First-principles data

Calculations on FeCr4VS8 (P2/m) with DFT (r2SCAN) yield a volume per atom of 16.9 Å3/atom.